First-principles data

| compound | symmetry | case | method | defect formation energy [eV] |
|---|---|---|---|---|
| Al8Pd4Th | C2/m, no. 12 | neutral Th_Pd defect, 26-atom cell, from the pure elements | DFT-r2SCAN | 4.95 |